- Ge-I, tantalum on a lattice site, charge +1, Ta relaxed off the site, like an interstitial beside a vacancy: r²SCAN Ta–Ge distance (10th nearest Ge among the neighbors of Ta and of its original site) 4.43 Å, Ta–Ge stretching force constant for the 10th nearest Ge among the neighbors of Ta and of its initial site 0.3 eV/Å²